- Cs₈AlO₄ [I4̄2m, tetragonal]: r²SCAN (remark: the magnetic order is undecided) magnetization M 0.1 μB/atom
- PbTiO₃ [R3̄, rhombohedral]: r2SCANh magnetization M 0.0 μB/atom
- CaCo₄Sn₂Sb₁₀ [P1, triclinic]: r2SCAN+rVV10 magnetization M 0.0 μB/atom
- LiHf2Ta3P6 [P63/mcm]: r²SCAN magnetization M 0.0 μB/atom
- Ba2CdAs2 [Pm]: r²SCAN magnetization M 0.0 μB/atom
- RbSrAsO₃ [P2₁3, cubic]: GGA-PBEsol magnetization M 0.0 μB/atom
- Pd₃SeS₂ [P4₂/mmc, tetragonal]: r2SCAN+rVV10 magnetization M 0.0 μB/atom
- Hf3ON3 [I-43m]: r²SCAN magnetization M 0.0 μB/atom
- RaFe₂As₂ [I4/mmm, tetragonal]: r²SCAN magnetization M 0.0 μB/atom
- Ti₄Ag₉C₃ [P2/m, monoclinic]: GGA-PBEsol magnetization M 0.0 μB/atom
- CsMg₃GeSb [P4/nmm, tetragonal]: HSE magnetization M 0.0 μB/atom
- HgMoTe₂ [P6̄m2, hexagonal]: r2SCAN+rVV10 magnetization M 0.0 μB/atom